At the rev-vdW-DF2 level, the reaction MoCp(CO)(NO)* → Mo(CO)(NO)* + (Cp)* on Mo(321) (remark: the barrier may be too low, as DFT didn't follow the whole path; the saddle is mainly another motion than the bond's breaking) shows a Mo-C distance in the transition state (breaking bond) of 3.54 Å, a magnitude of the transition state's imaginary frequency (rigid slab) of 41 cm-1, a net Bader charge on the adsorbate in the transition state of -2.93 e and a zero-point correction to the forward barrier of -0.17 eV.